Simulation summary

DFT-r2SCAN predicts that Cl substituting for O (site 3 of 3) in Lu2Ge2O7 [C2/m] (1 in 21) has a net spin moment of the cell of 1 μB and a largest spin moment on one atom of 0.146 μB.